- α-AlF3(01-12) decorated with a single added AlF3 unit, added Al atom (originally bonded to 5 F) carrying 2 OiPr (the surface has 2 F fewer), 1.92 nm² slab cell: r2SCAN+rVV10 atomic charge of Al from Bader analysis 2.62 e, sum of the Bader charges of the ligands -1.62 e, outward shift of the Al atom -0.06 Å, length of the shortest bond between Al and a surface atom 1.87 Å, remaining surface coordination of the Al atom, ligands excluded 2
- Al on N's site in a stack of amorphous ZrO2 between TiN(001) electrodes with 5.2 more O per nm², 1.8 Å from the electrode's outer plane at interface 1, at a site bonded to 5 Ti, 8.6×10¹³ per cm²: HSE (remark: one site in one model; the defect moves or rebonds away from this site; includes another atom's leaving its site) net atomic charge of Al from Bader analysis 2.57 e
- fluorinated α-Al2O3(0001) with 10.2 F/nm², top Al atom (originally bonded to 3 F and 3 O) carrying 3 Me2amd (the surface has 3 F fewer; Me2amd = N,N'-dimethylacetamidinate), rebuilt surface geometry, in-plane cell area 1.37 nm²: r2SCAN+rVV10 (remark: a state may be metastable; the surface has many rebuilt forms, and lower ones may exist) atomic charge of Al from Bader analysis 2.56 e, sum of the Bader charges of the ligands -2.40 e, outward shift of the Al atom 0.31 Å, length of the shortest bond between Al and a surface atom 1.92 Å, remaining surface coordination of the Al atom, ligands excluded 3